Simulation summary

gaseous RuH, name: ruthenium monohydride
functional: binary-encounter-Bethe (BEB) theory on Hartree-Fock orbitals with an ωB97M-V threshold
remark: not checked against measurements; its ionization threshold is unsure; Hartree-Fock's electronic state may differ from DFT's
total EI cross section (10 eV): 0.321 Å²
total EI cross section (12 eV): 0.927 Å²
total EI cross section (15 eV): 2.13 Å²
total EI cross section (20 eV): 3.70 Å²
total EI cross section (30 eV): 5.42 Å²
total EI cross section (50 eV): 6.50 Å²

gaseous InMe3(OH2), name: aquatrimethylindium
functional: binary-encounter-Bethe (BEB) theory on Hartree-Fock orbitals with an ωB97M-V threshold
remark: not checked against measurements
total EI cross section (10 eV): 0.487 Å²
total EI cross section (12 eV): 1.23 Å²
total EI cross section (15 eV): 2.69 Å²
total EI cross section (20 eV): 6.16 Å²
total EI cross section (30 eV): 11.0 Å²
total EI cross section (50 eV): 15.1 Å²

gaseous Si(SiH3)Cl, name: chloro(silyl)silicon
functional: binary-encounter-Bethe (BEB) theory on Hartree-Fock orbitals with an ωB97M-V threshold
remark: not checked against measurements
total EI cross section (10 eV): 0.439 Å²
total EI cross section (12 eV): 1.01 Å²
total EI cross section (15 eV): 2.53 Å²
total EI cross section (20 eV): 5.39 Å²
total EI cross section (30 eV): 8.98 Å²
total EI cross section (50 eV): 11.2 Å²

gaseous IrH, name: iridium monohydride
functional: binary-encounter-Bethe (BEB) theory on Hartree-Fock orbitals with an ωB97M-V threshold
remark: not checked against measurements; Hartree-Fock's electronic state may differ from DFT's
total EI cross section (10 eV): 0.197 Å²
total EI cross section (12 eV): 0.889 Å²
total EI cross section (15 eV): 2.23 Å²
total EI cross section (20 eV): 4.03 Å²
total EI cross section (30 eV): 6.06 Å²
total EI cross section (50 eV): 7.36 Å²

gaseous C(OH)2, name: dihydroxocarbon
functional: binary-encounter-Bethe (BEB) theory on Hartree-Fock orbitals with an ωB97M-V threshold
remark: not checked against measurements
total EI cross section (10 eV): 0.0145 Å²
total EI cross section (12 eV): 0.234 Å²
total EI cross section (15 eV): 0.567 Å²
total EI cross section (20 eV): 1.31 Å²
total EI cross section (30 eV): 2.89 Å²
total EI cross section (50 eV): 4.47 Å²

gaseous SeHPh, name: hydrido(phenyl)selenium
functional: binary-encounter-Bethe (BEB) theory on Hartree-Fock orbitals with an ωB97M-V threshold
remark: not checked against measurements
total EI cross section (10 eV): 0.566 Å²
total EI cross section (12 eV): 1.57 Å²
total EI cross section (15 eV): 3.47 Å²
total EI cross section (20 eV): 7.02 Å²
total EI cross section (30 eV): 12.1 Å²
total EI cross section (50 eV): 16.1 Å²

gaseous MoCl2, name: molybdenum dichloride
functional: binary-encounter-Bethe (BEB) theory on Hartree-Fock orbitals with an ωB97M-V threshold
remark: not checked against measurements; Hartree-Fock's electronic state may differ from DFT's
total EI cross section (10 eV): 0.0942 Å²
total EI cross section (12 eV): 0.371 Å²
total EI cross section (15 eV): 1.84 Å²
total EI cross section (20 eV): 4.68 Å²
total EI cross section (30 eV): 8.08 Å²
total EI cross section (50 eV): 10.6 Å²

gaseous ZrCpH3, name: (cyclopentadienyl)trihydridozirconium
functional: binary-encounter-Bethe (BEB) theory on Hartree-Fock orbitals with an ωB97M-V threshold
remark: not checked against measurements; Hartree-Fock's electronic state may differ from DFT's
total EI cross section (10 eV): 0.0863 Å²
total EI cross section (12 eV): 1.14 Å²
total EI cross section (15 eV): 3.22 Å²
total EI cross section (20 eV): 6.83 Å²
total EI cross section (30 eV): 11.7 Å²
total EI cross section (50 eV): 15.5 Å²